DFT results

When non-crystalline C85Si9N6 (3.176 g/cm3) is calculated with r2SCAN+rVV10 (remark: a learned potential made the glass), the Young modulus is 567 GPa, the mean coordination number ⟨r⟩ is 3.65, the average bond length is 1.575 angstrom, the energy of formation from the elements is 0.520 eV per atom and the pressure is 13 GPa.
When non-crystalline 66.2SiO2–27.1Al2O3–6.7Y2O3 (mol%) is calculated with DFT (r2SCAN) (remark: a learned potential made the glass), the form. energy is -3.072 eV per atom.
We ran r2SCAN with HSE06's shift on non-crystalline 47.6ZnO–31.7GeO2–14.8WO3–5.8In2O3 (mol%) (remark: a learned potential made the glass) and found that its calculated Tauc bandgap Eg is 3.62 eV and its refractive index n at λ = 633 nm is 1.945.
We ran r2SCAN with HSE06's shift on non-crystalline Sb20Ge14Se66 (remark: a learned potential made the glass) and found that its refractive index n at λ = 1550 nm is 2.820.
We ran DFT (r2SCAN) on non-crystalline 88TiO2–12ZrO2 (mol%) (remark: a learned potential made the glass) and found that its static dielectric constant ε0 is 29.1.
When amorphous Sb14Si14S72 is calculated with a learned potential, the ρ is 2.561 g/cc and the number density of atoms is 35.00 atoms/nm³.
When amorphous As24Ge11.5Se38.1S26.4 is calculated with r2SCAN+D3 (remark: a learned potential made the glass), the form. energy is -0.110 eV per atom.
We ran DFT (r2SCAN) on a-Zr70Mo15W15 (remark: a learned potential made the glass) and found that its ρ is 8.369 g/cc, its mean coordination number ⟨r⟩ is 12.5, its average bond length is 3.115 angstrom and its energy of formation from the elements is 0.162 eV per atom.